Calculated properties

EAM (force field) run on Ti7CoCu8 [No. 25], under uniaxial strain of -3% in the [001] direction finished: V/N = 14.4 Å³/atom
DFT-r2SCAN run on Ti2RuRh5 [I4/mmm] finished: V/N = 14.0 Å³/atom
optB88-vdW run on HfZrTaS6 [No. 146] finished: V/N = 21.6 Å³/atom
MS2 run on Rb2LiCrH6 [No. 164] finished: V/N = 15.2 Å³/atom
DFT-r2SCAN run on Si5CSn4 [No. 160], under an applied pressure of 3 GPa finished: V/N = 22.6 Å³/atom
DFT-r2SCAN run on Fe3Co [No. 71], under biaxial strain of +3% in the (010) plane finished: V/N = 11.9 Å³/atom
PET-OMat-S (machine-learned potential) run on Ca2Cu3PdGe2P2 [No. 5] finished: V/N = 17.0 Å³/atom
MACE-MPA-0 (machine-learned potential) run on ZrNb3Si2 [No. 42] finished: V/N = 17.1 Å³/atom